Computed values

Task: estimate the r2SCAN result for the 12 O atoms (those within 4 Å of the defect) at an O vacancy (charge +2; the missing O was bonded to 2 In and 1 Ga; nearest metals In at 2.1 Å, In at 2.5 Å, Ga at 2.6 Å, Ga at 3.2 Å and Zn at 3.6 Å) in a-InGaZnO4 (low density, 5.53 g/cc) (remark: not checked against measurements; a learned potential made the glass; includes a lasting rearrangement of the glass; without the cell's charged background, about 0.2 eV higher per unit of positive charge).
Answer: average initial-state O 1s BE shift vs. the same atoms in the defect-free cell 0.14 eV